Q: What does rev-vdW-DF2 give for the CH3CCHC adsorbate on Rh(100) (remark: this method missed its lab check)?
A: The formation energy ΔE_f with respect to gaseous CH4 and H2 is 3.35 eV.

Task: estimate the G0W0@ωB97X-D3(BJ)//ωB97X-D3(BJ) result for gaseous Se(NH2)(NHtBu) (name: amido(tert-butylamido)selenium) (remark: not checked against measurements).
Answer: E_B of occupied level 15 (numbered from the HOMO, degenerate levels grouped) 20.6 eV, E_B of occupied level 16 (numbered from the HOMO, degenerate levels grouped) 22.5 eV, E_B of occupied level 17 (numbered from the HOMO, degenerate levels grouped) 24.6 eV, E_B of occupied level 18 (numbered from the HOMO, degenerate levels grouped) 27.0 eV and E_B of occupied level 19 (numbered from the HOMO, degenerate levels grouped) 28.0 eV

Task: estimate the RPBE//rev-vdW-DF2 result for SiH2Cl2(ads) → SiHCl2(ads) + H(ads) over O-precovered (12.3 per nm²) Ru/Si-terminated RuSi(110) of the CsCl type (0.97 nm² cell) (remark: the surface itself rearranges; the layer rearranges into a lower form than its reference; an adsorbed state may be short-lived; the layer has a lower arrangement that the search missed; the search may have missed a lower arrangement of the layer; may include a further rebuilding of the surface; no saddle, and the path may rise further).
Answer: E_max(proposed path) − E(separately adsorbed products) 0.16 eV

Q: What does r2SCAN+rVV10 give for the etch step (*Ge)2(*GeH)Ge(SH) + HF(g) + H2O(g) → (*Ge)2(*GeH)GeF + H2O(g) + H2S(g) (HF replacing SH, with H2O as the proton's relay) on Ge(100)-(2×1) with one SH and one H on each dimer, all SH on the same side of the dimer row (at a site where one Ge atom starts bonded to S at 2.26, Ge at 2.45, Ge at 2.46, Ge at 2.50 Å, 1.28 nm² cell) (remark: not checked against measurements)?
A: The total adsorption energy of both molecules before reaction, negative if bound is -1.16 eV, the net reaction energy including product desorption, relative to the separated reactants is 0.19 eV, the E_rxn at the best site found, isolated reactants to isolated products is 0.12 eV, the E(adsorbed products) − E(separated reactants) is -0.15 eV and the total desorption energy of both gaseous products is 0.35 eV.

Q: What does DD-PBE0 on HSE06 geometries give for Au on Si's site next to Ge on Si's site in diamond cubic Si (space group Fd-3m) (charge 0, spin 3/2, about C3v symmetry, nucleus: Si with 4 Si at 2.36 Å, 5.94 Å from the atom with the most spin, mean of 6 alike) (remark: the ground state is unsure)?
A: The Voronoi atomic spin population ρ is 0.034 electrons.

Task: estimate the HSE06 on r2SCAN geometries result for an O atom (bonded to 4 In; 3.20 Å from the defect) at an O vacancy holding two H (charge +2; as one H on metal and a hydroxyl; the missing O was bonded to 2 In and 1 Ga; nearest metals In at 2.0 Å, In at 2.1 Å, Ga at 2.8 Å, Ga at 3.0 Å and Ga at 3.4 Å) in amorphous In-Ga-Zn oxide (In:Ga:Zn = 3:2:1) (remark: such values missed their lab check; a learned potential made the glass; the sign means little, as η is near 1).
Answer: ¹⁷O quadrupole coupling constant (C_Q) 1.18 MHz

Task: estimate the r2SCAN+rVV10 result for the reaction SiH2(NEt2)2 → SiH2(NEt2)* + NEt2* (dissociative adsorption) on bare alpha-quartz SiO2 (0001) with bridging-oxygen (siloxane) termination (1.44 nm² cell) (remark: another bond may react more easily; may be largely strain; charges from the smooth valence density).
Answer: q_Bader of the atoms that came from the gas, with the products adsorbed 0.16 e

Task: estimate the r2SCAN with semicore states result for an O atom (bonded to 3 In and 1 Zn at 1.94 to 2.57 Å) in amorphous In-Ga-Zn-O (In:Ga:Zn = 5:1:3) (defect-free, quenched sample 5) (remark: such values missed their lab check; a learned potential made the glass; the sign means little, as η is near 1).
Answer: ¹⁷O quadrupole coupling constant (C_Q) -2.04 MHz